Computed values

When ordered Hf0.5Ti0.5ZnAl2 [P4/mmm] is calculated with DFT-r2SCAN, the D_calc is 6.14 g/cm³, the energy relative to competing phases is 7 meV/atom, the E_coh is 3.96 eV/atom and the DOS(E_F) is 0.26 per eV per atom. We ran r2SCAN+rVV10 on Rb2PtICl3 [Amm2] and found that its D_calc is 4.25 g/cm³, its energy relative to competing phases is 38 meV/atom and its E_coh is 3.33 eV/atom. We ran DFT-r2SCAN on RaAg2Tl [C2/m] and found that its D_calc is 8.78 g/cm³, its E_coh is 2.53 eV/atom and its DOS(E_F) is 0.484 per eV per atom. When CsCl-type PdAl is calculated with r2SCAN+rVV10, the D_calc is 7.86 g/cm³, the energy relative to competing phases is 34 meV/atom, the E_coh is 4.98 eV/atom and the DOS(E_F) is 0.29 per eV per atom. When it is measured, the density is 7.812 g/cm³ (cubic, phase stable above 1128 K, X-ray). We ran DFT-r2SCAN on Ca5MgW2O12 [R3] and found that its D_calc is 5.19 g/cm³ and its E_coh is 6.11 eV/atom. We ran r2SCAN+D4 on YCl3 [C2/m] and found that its D_calc is 2.63 g/cm³. In experiments on YCl3 (C2/m), the density is 2.61 g/cm³ (monoclinic, 298 K, X-ray density). We ran r2SCAN+rVV10 on K2Be2TeS4 [Cccm] and found that its D_calc is 2.81 g/cm³, its energy relative to competing phases is 85 meV/atom and its E_coh is 3.73 eV/atom. We ran DFT-PBE on AcTc2Si2 [I4/mmm] and found that its D_calc is 8.15 g/cm³, its energy relative to competing phases is -73 meV/atom, its E_coh is 5.84 eV/atom and its DOS(E_F) is 1.14 per eV per atom. When NaBrCl2 [R-3m] is calculated with DFT-r2SCAN, the D_calc is 2.42 g/cm³, the energy relative to competing phases is 16 meV/atom and the E_coh is 2.33 eV/atom. We ran r2SCAN+rVV10 on Ba2SbCl [R-3m] and found that its D_calc is 4.61 g/cm³, its energy relative to competing phases is 76 meV/atom and its E_coh is 4.07 eV/atom. When YHCl [R-3m] is calculated with r2SCAN+rVV10, the D_calc is 3.78 g/cm³, the energy relative to competing phases is -60 meV/atom, the E_coh is 4.36 eV/atom and the DOS(E_F) is 0.16 per eV per atom. We ran DFT-r2SCAN on NaAcGeS4 [P21] and found that its D_calc is 3.81 g/cm³, its energy relative to competing phases is 18 meV/atom and its E_coh is 4.34 eV/atom. We ran DFT-PBEsol on Cs3MgGa8 [I-4m2] and found that its D_calc is 5.08 g/cm³ and its DOS(E_F) is 0.37 per eV per atom. We ran r2SCAN+rVV10 on Na2AlO2 [R-3m] and found that its D_calc is 2.81 g/cm³, its energy relative to competing phases is 133 meV/atom, its E_coh is 4.48 eV/atom and its DOS(E_F) is 0.07 per eV per atom. When In2MoS2 [P3m1] is calculated with r2SCAN+rVV10, the D_calc is 6.13 g/cm³, the energy relative to competing phases is 21 meV/atom, the E_coh is 4.07 eV/atom and the DOS(E_F) is 0.19 per eV per atom. When TlSnF3 [R3m] is calculated with DFT-r2SCAN, the D_calc is 6.08 g/cm³, the energy relative to competing phases is 62 meV/atom and the E_coh is 3.77 eV/atom. We ran DFT-r2SCAN on CsXeF7 [P213] and found that its D_calc is 4.27 g/cm³, its energy relative to competing phases is -125 meV/atom and its E_coh is 2.07 eV/atom. We ran DFT-PBEsol on KLiAl2S4 [I-4] and found that its D_calc is 2.14 g/cm³. When AuSe2 [Pa-3] is calculated with DFT-r2SCAN, the D_calc is 8.60 g/cm³, the energy relative to competing phases is 132 meV/atom, the E_coh is 2.78 eV/atom and the DOS(E_F) is 0.46 per eV per atom. We ran DFT-r2SCAN on BaAuGe3 [I4mm] and found that its D_calc is 8.06 g/cm³, its energy relative to competing phases is 11 meV/atom, its E_coh is 3.89 eV/atom and its DOS(E_F) is 0.23 per eV per atom. We ran DFT-r2SCAN on CaBe2Ge2-type NdNi2As2 and found that its D_calc is 8.28 g/cm³ and its DOS(E_F) is 0.35 per eV per atom. We ran r2SCAN+rVV10 on Lu2GeS4 [C2/m] and found that its D_calc is 5.68 g/cm³, its energy relative to competing phases is 72 meV/atom and its E_coh is 5.33 eV/atom. When wurtz-stannite Li2CdSiS4 is calculated with r2SCAN+rVV10, the D_calc is 2.88 g/cm³, the energy relative to competing phases is -30 meV/atom and the E_coh is 3.85 eV/atom. In experiments on Li2CdSiS4 (Pmn21), the density is 2.88 g/cm³ (orthorhombic, X-ray density). We ran optB86b-vdW on baddeleyite-type NbON [P21/c] and found that its D_calc is 6.35 g/cm³ and its energy relative to competing phases is -46 meV/atom.